First-principles data

crystal & method & remark & result \\
\hline
silicon lanthanum oxide glass (Si$_{0.77}$La$_{0.23}$O$_{1.885}$) & r2SCAN+rVV10 & a learned potential made the glass; this method failed its lab check; its conductivities tend to be low & κ$_{AF}$ at 600 K 0.826 W/(m K) \\
amorphous Ta51Al31Nb18 oxide & r2SCAN+rVV10 & a learned potential made the glass; this method failed its lab check; its conductivities tend to be low & κ$_{AF}$ at 600 K 0.850 W/(m K) \\
amorphous Ge33Te35Se32 & r2SCAN+rVV10 & a learned potential made the glass; this method failed its lab check; its conductivities tend to be low & κ$_{AF}$ at 100 K 0.125 W/(m K); κ$_{AF}$ at 150 K 0.130 W/(m K); κ$_{AF}$ at 200 K 0.133 W/(m K); κ$_{AF}$ at 250 K 0.134 W/(m K); κ$_{AF}$ at 400 K 0.136 W/(m K); κ$_{AF}$ at 500 K 0.136 W/(m K) \\
bismuth tungsten tellurium oxide glass (W/(Bi+W+Te) = 0.4, Te/(Bi+W+Te) = 0.14) & r2SCAN+rVV10 & a learned potential made the glass; this method failed its lab check; its conductivities tend to be low & κ$_{AF}$ at 100 K 0.260 W/(m K); κ$_{AF}$ at 150 K 0.323 W/(m K); κ$_{AF}$ at 200 K 0.367 W/(m K); κ$_{AF}$ at 250 K 0.399 W/(m K); κ$_{AF}$ at 400 K 0.455 W/(m K); κ$_{AF}$ at 500 K 0.474 W/(m K) \\
Si:H glass (12 at.% H, 2.258 g/cc) & r2SCAN+rVV10 & a learned potential made the glass; this method failed its lab check; its conductivities tend to be low & κ$_{AF}$ at 600 K 0.738 W/(m K) \\
amorphous C57Si32H11 at 2.362 g/cm³ & r2SCAN+rVV10 & a learned potential made the glass; this method failed its lab check; its conductivities tend to be low & κ$_{AF}$ at 600 K 1.18 W/(m K) \\
silicon phosphorus oxide glass (Si$_{0.78}$P$_{0.22}$O$_{2.11}$) & r2SCAN+rVV10 & a learned potential made the glass; this method failed its lab check; its conductivities tend to be low & κ$_{AF}$ at 100 K 0.443 W/(m K); κ$_{AF}$ at 150 K 0.615 W/(m K); κ$_{AF}$ at 200 K 0.736 W/(m K); κ$_{AF}$ at 250 K 0.824 W/(m K); κ$_{AF}$ at 400 K 0.982 W/(m K); κ$_{AF}$ at 500 K 1.04 W/(m K) \\
aluminum magnesium zirconium oxide glass (Mg/(Al+Mg+Zr) = 0.34, Zr/(Al+Mg+Zr) = 0.06) & r2SCAN+rVV10 & a learned potential made the glass; this method failed its lab check; its conductivities tend to be low & κ$_{AF}$ at 100 K 0.570 W/(m K); κ$_{AF}$ at 150 K 0.892 W/(m K); κ$_{AF}$ at 200 K 1.13 W/(m K); κ$_{AF}$ at 250 K 1.30 W/(m K); κ$_{AF}$ at 400 K 1.58 W/(m K); κ$_{AF}$ at 500 K 1.67 W/(m K) \\
HfScON glass (33.5 at.% Hf, 5.9 at.% Sc, 30.3 at.% O and 30.3 at.% N) & r2SCAN+rVV10 & a learned potential made the glass; this method failed its lab check; its conductivities tend to be low & κ$_{AF}$ at 600 K 0.943 W/(m K) \\
amorphous Si64B18H13C5 at 2.414 g/cm³ & r2SCAN+rVV10 & a learned potential made the glass; this method failed its lab check; its conductivities tend to be low & κ$_{AF}$ at 600 K 0.782 W/(m K) \\
Te-Ga-Si-Sb glass (27 at.% Ga, 19 at.% Si and 8 at.% Sb, balance Te) & r2SCAN+rVV10 & a learned potential made the glass; this method failed its lab check; its conductivities tend to be low & κ$_{AF}$ at 100 K 0.145 W/(m K); κ$_{AF}$ at 150 K 0.152 W/(m K); κ$_{AF}$ at 200 K 0.155 W/(m K); κ$_{AF}$ at 250 K 0.157 W/(m K); κ$_{AF}$ at 400 K 0.158 W/(m K); κ$_{AF}$ at 500 K 0.159 W/(m K) \\
amorphous Si87Al13 oxynitride with 6% N & r2SCAN+rVV10 & a learned potential made the glass; this method failed its lab check; its conductivities tend to be low & κ$_{AF}$ at 100 K 0.450 W/(m K); κ$_{AF}$ at 150 K 0.643 W/(m K); κ$_{AF}$ at 200 K 0.780 W/(m K); κ$_{AF}$ at 250 K 0.880 W/(m K); κ$_{AF}$ at 400 K 1.06 W/(m K); κ$_{AF}$ at 500 K 1.12 W/(m K) \\
silicon aluminum boron oxide glass (Al/(Si+Al+B) = 0.3, B/(Si+Al+B) = 0.14) & r2SCAN+rVV10 & a learned potential made the glass; this method failed its lab check; its conductivities tend to be low & κ$_{AF}$ at 600 K 1.11 W/(m K) \\
Te-As-Se glass (32 at.% As and 26 at.% Se, balance Te) & r2SCAN+rVV10 & a learned potential made the glass; this method failed its lab check; its conductivities tend to be low & κ$_{AF}$ at 600 K 0.132 W/(m K) \\
amorphous C82Si18 at 2.303 g/cm³ & r2SCAN+rVV10 & a learned potential made the glass; this method failed its lab check; its conductivities tend to be low & κ$_{AF}$ at 100 K 0.423 W/(m K); κ$_{AF}$ at 150 K 0.696 W/(m K); κ$_{AF}$ at 200 K 0.923 W/(m K); κ$_{AF}$ at 250 K 1.10 W/(m K); κ$_{AF}$ at 400 K 1.44 W/(m K); κ$_{AF}$ at 500 K 1.56 W/(m K) \\
SiON glass (40.6 at.% Si, 16 at.% O and 43.4 at.% N) & r2SCAN+rVV10 & a learned potential made the glass; this method failed its lab check; its conductivities tend to be low & κ$_{AF}$ at 600 K 1.65 W/(m K) \\